According to r²SCAN+D3(BJ)-ATM, neutral V_{S} (site 1 of 6) in monoclinic ordered ZnS0.75Se0.25 (Cm) (32-atom cell, μ_i = μ_i(pure element)) (remark: doubtful: it includes the strain energy of another functional's geometry) has a formation enthalpy of 4.37 eV.
According to r2SCAN, neutral V_{Se} (site 2 of 3) in orthorhombic HgZn5S3Se3 (Pmm2) (24-atom cell, μ_i = μ_i(pure element)) has a formation enthalpy of 3.48 eV.
According to HSE06, neutral Na_{Rb} in tetragonal ordered Cs0.5Rb0.5NaSe (P4mm) (24-atom cell, μ_i = μ_i(pure element)) (remark: doubtful: it includes the strain energy of another functional's geometry) has a formation enthalpy of 0.61 eV.
According to r2SCAN, a neutral Se vacancy (site 2 of 2) in Sc4PSe2S (P2/m) (32-atom cell, from the pure elements) has a formation enthalpy of 4.08 eV.
According to PBEsol, a neutral N vacancy (next to 1 Y and 5 Zr) in YZr3N4 (Cmmm) (32-atom cell, from the pure elements) has a formation enthalpy of 3.55 eV.
At the HSE06 level, a neutral O interstitial in Gd6BiO12 (R-3) (38-atom cell, from the pure elements) (remark: doubtful: it includes the strain energy of another functional's geometry) shows a formation enthalpy of 0.73 eV.
At the PBEsol level, neutral Zn_{Al} (13-fold site) in trigonal RhZn2Al6 (P31m) (27-atom cell, μ_i = μ_i(pure element)) shows a formation enthalpy of 0.19 eV.
According to rev-vdW-DF2, neutral V_{Zn} (next to 4 S) in tetragonal Cd3Zn3S4Se2 (P-4m2) (24-atom cell, μ_i = μ_i(pure element)) (remark: doubtful: it includes the strain energy of another functional's geometry) has a formation enthalpy of 4.00 eV.
According to HSE06, neutral Y_{Au} in monoclinic Y2AuZn5 (P2_1/m) (32-atom cell, μ_i = μ_i(pure element)) (remark: doubtful: it includes the strain energy of another functional's geometry) has a formation enthalpy of 2.84 eV.
At the r2SCAN level, neutral V_{Sn} in rhombohedral MgSc2Pd4Sn (R-3m) (32-atom cell, μ_i = μ_i(pure element)) shows a formation enthalpy of 2.75 eV.
At the r²SCAN+rVV10 level, a neutral C interstitial in FeIrB (Fdd2) (24-atom cell, from the pure elements) (remark: doubtful: it includes the strain energy of another functional's geometry) shows a formation enthalpy of 2.02 eV.
At the MACE-MPA-0 (machine-learned potential) level, neutral Va_{N} (next to 1 Hf, 1 Ti and 4 V) in tetragonal HfTi2VN4 (P4mm) (32-atom cell, μ_i = μ_i(pure element)) shows a formation enthalpy of 2.19 eV.
At the PBEsol level, a neutral Si interstitial in Zn2Si3O8 (C2/m) (26-atom cell, from the pure elements) shows a formation enthalpy of 3.39 eV.
At the MACE-MPA-0 (machine-learned potential) level, neutral V_{O} (site 2 of 3) in monoclinic RhAgP2O8 (C2/m) (36-atom cell, μ_i = μ_i(pure element)) shows a formation enthalpy of 2.66 eV.
At the HSE06+D3(BJ) level, a neutral Li interstitial in Pt5S4Se6 (P3m1) (60-atom cell, from the pure elements) (remark: doubtful: it includes the strain energy of another functional's geometry) shows a formation enthalpy of -1.22 eV.
At the optB86b-vdW level, neutral V_{Mg} (next to 5 Al, 5 Mg and 2 Sr) in monoclinic SrMg7Al5 (Cm) (26-atom cell, μ_i = μ_i(pure element)) (remark: doubtful: it includes the strain energy of another functional's geometry) shows a formation enthalpy of 0.83 eV.
At the SOGGA level, neutral V_{Pd} (next to 4 As and 8 Pd) in monoclinic Pd2As (Cc) (As-rich environment, 36 atoms per supercell) (remark: doubtful: it includes the strain energy of another functional's geometry) shows a formation enthalpy of 0.82 eV.
According to PBEsol, neutral Nb_{V} in orthorhombic Ta2NbVN4 (Pmm2) (32-atom cell, μ_i = μ_i(pure element)) has a formation enthalpy of -0.13 eV.
According to PBEsol, a neutral Ir vacancy (11-fold site) in Mg2Ta2Ir3 (R-3m) (28-atom cell, from the pure elements) has a formation enthalpy of 3.24 eV.
At the r2SCAN level, neutral V_{Cs} in rhombohedral CsICl6 (R-3m) (32-atom cell, μ_i = μ_i(pure element)) shows a formation enthalpy of 5.89 eV.
At the MACE-MPA-0 (machine-learned potential) level, a neutral Si vacancy (site 6 of 9) in GeSi9C2 (Pmm2) (48-atom cell, from the pure elements) (remark: doubtful: it relaxed to a cell whose proportions differ from the given one's by over 8%) shows a formation enthalpy of 0.94 eV.
According to HSE06, neutral Pd_{Sc} (14-fold site) in rhombohedral Sc4PdAu2Ga (R-3m) (32-atom cell, μ_i = μ_i(pure element)) (remark: doubtful: it includes the strain energy of another functional's geometry) has a formation enthalpy of 0.10 eV.
According to PET-OMAD-S (machine-learned potential), a neutral Pd-on-Pt antisite in La4PtPd3 (Pmm2) (32-atom cell, from the pure elements) (remark: doubtful: it relaxed to a cell whose proportions differ from the given one's by over 8%) has a formation enthalpy of 0.65 eV.
At the PBEsol level, neutral C_{i} in hexagonal AgCu6In (P-6m2) (24-atom cell, μ_i = μ_i(pure element)) shows a formation enthalpy of 3.10 eV.